rhombohedral Al₄Hf₂ZrC₆ (space group R3m), substitutional nitrogen impurity at the carbon site (NC) (site 2 of 6), 1 out of 24 | DFT-r2SCAN | energy of substitution -3.36 eV
(112̄0) hexagonal KBaSb surface (space group P6₃/mmc), 6.0-Å-thick slab | DFT-HSE06 | average nearest-neighbour interatomic distance 3.496 angstrom | slab thickness between the outermost nuclei 3.398 angstrom | shortest interatomic distance d_min 3.386 angstrom